First-principles data

* α-cristobalite SiO2(101) with 4.9 Q³ silanols/nm², V atom (bonded to O and 3 Cl, and to O of the surface) of intact adsorbed VOCl3, coverage 0.61 per nm²: r²SCAN+rVV10 V–O bond length 1.57 Å, minimum bond distance r_min(V–Cl) 2.16 Å, maximum V–Cl bond length 2.22 Å, bond length between adsorbate V and surface O 2.25 Å, vertical distance above the highest heavy atom of the adsorbate-free surface 1.6 Å